crystal; symmetry; method; remark; result
film of GaP(111)B (F-43m) on RaF2(111) (Fm-3m); -; r2SCAN+rVV10; -; "work of interfacial separation 0.359 J/m2; shortest film–substrate distance 1.93 angstrom; interfacial dipole -0.424 eV"
ordered AgIn0.5Ga0.5Se2; I-4, no. 82; DD-r2SCANH with spin-orbit coupling; -; excess of the smallest direct bandgap over the fundamental bandgap at the DD-r2SCANH level 0.00 eV
CaMnO3(100) (Pnma) covered by Ag(110) (Fm-3m); -; r2SCAN+rVV10 with HSE06 band edges; this method failed a lab check: a barrier's change between two metals on one substrate; "φ_Bn 0.173 eV; φ_Bp 1.74 eV"
Y5Si3 on Si(001); -; DFT (r2SCAN); -; interface energy 0.468 J/m2
film of Bi(0001) on Ta2C(0001); -; r2SCAN+rVV10; -; "work of separation (WoS) 2.58 J/m2; Young–Dupré contact angle 0 degrees; interfacial separation 2.36 angstrom"
β-Al0.25In0.25Ga1.5O3/β-Ga2O3 interface, pseudomorphic on β-In0.25Ga1.75O3(010); -; a dielectric-dependent hybrid+SOC; this method failed a lab check: barrier for holes; VBO (β-Al0.25In0.25Ga1.5O3 − β-Ga2O3) -0.0134 eV
film of TiN(100) (Fm-3m) on Rh2S3(100) (Pbcn); -; r2SCAN+rVV10; this method failed a lab check: work of separation; work of interfacial separation 1.42 J/m2
film of Al(111) (Fm-3m) on Ta2AlC(0001) (P63/mmc); -; r2SCAN+rVV10; -; "work of interfacial separation 4.00 J/m2; shortest film–substrate distance 2.63 angstrom; ΔΦ (Al relative to Ta2AlC) -1.03 eV"